{"compound": "Na10LiCuAs4", "space_group": "P2/m", "method": "GGA-PBEsol", "mean atomic volume [Å³ per atom]": 23}
{"compound": "ScMnS2", "space_group": "P4/mmm", "method": "PET-OMat-S (machine-learned potential)", "mean atomic volume [Å³ per atom]": 17}
{"compound": "PuB2C", "space_group": "R-3m", "method": "SOGGA", "mean atomic volume [Å³ per atom]": 11}
{"compound": "Sn2HgBi2", "space_group": "P-1", "method": "PET-OMAD-S (machine-learned potential)", "remark": "doubtful: it relaxed to a cell whose proportions differ from the given one's by over 8%", "mean atomic volume [Å³ per atom]": 28}
{"compound": "TaRuGe", "space_group": "P-6m2", "method": "GAM", "mean atomic volume [Å³ per atom]": 15}
{"compound": "Pd6InSb", "space_group": "P-6m2", "method": "MS1", "mean atomic volume [Å³ per atom]": 16}
{"compound": "Cu2InAlTe4", "space_group": "I-4", "method": "r²SCAN", "mean atomic volume [Å³ per atom]": 29}
{"compound": "Nb4CrFeB4", "space_group": "P4/m", "method": "GGA-PBEsol", "mean atomic volume [Å³ per atom]": 11}
{"compound": "Hf2NiC", "space_group": "Cmcm", "method": "GGA-PBEsol", "mean atomic volume [Å³ per atom]": 14}
{"compound": "Zr3NiCu2Al3", "space_group": "P-62m", "method": "GGA-PBEsol", "mean atomic volume [Å³ per atom]": 16}
{"compound": "Zr3SeS", "space_group": "Cmcm", "method": "HSE", "mean atomic volume [Å³ per atom]": 21}
{"compound": "NaLi3NpO5", "space_group": "Cm", "method": "HISS", "mean atomic volume [Å³ per atom]": 11}
{"compound": "ZrNbSi4", "space_group": "F222", "method": "PET-OMat-S (machine-learned potential)", "mean atomic volume [Å³ per atom]": 16}
{"compound": "Ti2VS3", "space_group": "P6322", "method": "r²SCAN", "mean atomic volume [Å³ per atom]": 14}
{"compound": "ZrSnS4", "space_group": "Imma", "method": "MACE-MPA-0 (machine-learned potential)", "mean atomic volume [Å³ per atom]": 24}
{"compound": "HfZrSn2Se8", "space_group": "P-1", "method": "rVV10", "remark": "doubtful: it relaxed to a cell whose proportions differ from the given one's by over 8%", "mean atomic volume [Å³ per atom]": 27}
{"compound": "Sr2Co3O5", "space_group": "Immm", "method": "GGA-PBEsol", "mean atomic volume [Å³ per atom]": 12}
{"compound": "Ba2ZrTaO6", "space_group": "Fm-3m", "method": "HSE", "mean atomic volume [Å³ per atom]": 14}
{"compound": "Ta2Mo5", "space_group": "I4/mmm", "method": "PET-MAD-S 1.6 (machine-learned potential)", "mean atomic volume [Å³ per atom]": 16}
{"compound": "La2AgCu", "space_group": "Pmn21", "method": "r²SCAN", "mean atomic volume [Å³ per atom]": 27}
{"compound": "TaNb6Co6", "space_group": "R-3m", "method": "GGA-PBEsol", "mean atomic volume [Å³ per atom]": 14}
{"compound": "Li2MnBr2Cl2", "space_group": "Pmm2", "method": "r²SCAN", "mean atomic volume [Å³ per atom]": 22}
{"compound": "Ga2SbAs", "space_group": "Cmmm", "method": "HSE", "remark": "doubtful: two programs disagree under PBEsol", "mean atomic volume [Å³ per atom]": 27}
{"compound": "LiYI4", "space_group": "P2/m", "method": "rev-vdW-DF2", "mean atomic volume [Å³ per atom]": 37}